Calculated properties

- Ca2Ni3CuSiGe (space group P3m1): AM05 heat of formation -0.45 eV atom⁻¹